Task: estimate the CAM-B3LYP result for Li2MoOF5 [#8] (remark: doubtful).
Answer: computed largest energy gap near the Fermi level 6.865 eV